When neutral interstitial O in tetragonal RhLa2CaBa (P4/mmm, no. 123) (30-atom cell, from the pure elements) is calculated with HSE06 (remark: doubtful: it includes the strain energy of another functional's geometry), the E_form is -5.1 eV.